First-principles data

r²SCAN gives Zn2AuMg3Y3 in P-62m (remark: metallic, and in good metals electrons carry most of the heat) a K/G of 2.07, a v_l of 4.40 km s⁻¹, a transverse sound velocity of 2.39 km s⁻¹, a Debye sound velocity v_D of 2.67 km s⁻¹, a Debye temperature (Θ_D) of 280 K and a minimum lattice thermal conductivity of 0.64 W/(m·K).